Compound; System; Method; Remark; ¹⁷O quadrupolar coupling constant C_Q [MHz]
low-density non-crystalline InGaZnO4 (mass density 5.53 g/cm³); "O atom (bonded to 1 In, 1 Ga and 2 Zn; 3.59 Å from the defect) at an O vacancy holding one H (charge +1; as H on metal; the missing O was bonded to 2 In and 1 Ga; nearest metals In at 2.1 Å, In at 2.2 Å, Ga at 2.9 Å, Zn at 3.8 Å and Zn at 4.1 Å)"; HSE06 on r²SCAN geometries; "such values missed their lab check; a learned potential made the glass"; -3.06